Formula & System & Method & Remark & Result \\
\hline
TaN(001)/monoclinic HfO₂(001)/TaN(001) & Al on Hf's site (3.2 Å into the monoclinic HfO2(001) from the electrode's outer plane; nearest its centre are Al at 0.0 Å, O at 1.8 Å and O at 1.8 Å) in a stack & PBEsol on r2SCAN geometries & atoms' shifts narrowly missed their lab check; one small model of the interface; the stack has a lower, rebuilt form; includes a wider rearrangement of the stack; atoms move off their sites & defect-induced O 1s core-level binding-energy shift without final-state effects, for an individual atom 3.2 Å from the defect centre 0.09 eV; defect-induced O 1s core-level binding-energy shift without final-state effects, for an individual atom 3.3 Å from the defect centre -0.20 eV; defect-induced Hf 4f core-level binding-energy shift without final-state effects, for an individual atom 3.4 Å from the defect centre -0.02 eV; defect-induced N 1s core-level binding-energy shift without final-state effects, for an individual atom 3.5 Å from the defect centre -0.41 eV; defect-induced Ta 4f core-level binding-energy shift without final-state effects, for an individual atom 3.5 Å from the defect centre 0.02 eV; defect-induced Hf 4f core-level binding-energy shift without final-state effects, for an individual atom 3.5 Å from the defect centre -0.11 eV \\
initially clean rutile GeO₂(110) with 3.7 O atoms per nm² each replaced by 2 Cl atoms & 1.07 nm² supercell & RPBE//r2SCAN+rVV10 & sensitive to the slab's thickness & surface-modification-induced change in vacuum level relative to the electrostatic potential at the slab center 0.08 eV \\
amorphous In-Ga-Zn oxide (In:Ga:Zn = 2:1:3) & O atom (bonded to 2 In and 2 Zn; to 1 In and 3 Zn without the defect; 2.90 Å from the defect) at interstitial H (charge -1; as H on metal; nearest metals Zn at 1.5 Å, Zn at 1.8 Å, Zn at 1.9 Å, Zn at 2.9 Å and Zn at 3.4 Å) & r2SCAN & such values missed their lab check; a learned potential made the glass; usually not the lowest form at this charge; includes a lasting rearrangement of the glass & C_Q(¹⁷O) 2.20 MHz; η (EFG) 0.70 \\
bare TiC(100) & ordered monolayer of the thiol C18H38S (R-SH → RS* + ½ H2, R = octadecyl), 5.36 molecules per nm², 1 per cell & r2SCAN+rVV10 on rev-vdW-DF2 geometries & not checked against measurements & SAM formation energy per molecule vs the unfunctionalized surface and gas-phase precursor (negative if exothermic) -2.08 eV; work function of the unfunctionalized surface 4.54 eV \\